Calculated properties

crystal & system & method & remark & mean distance from Be to 3 N neighbours (for the defect's Be) [Å] & mean distance from Al to 2 N neighbours (for the defect's Al) [Å] & net spin moment [μB] \\
\hline
hexagonal GaN & Al_Ga–Be_i center, defect charge +2, Cs point symmetry & r²SCAN & further local modes may be missing & 1.673 & 1.843 & 0 \\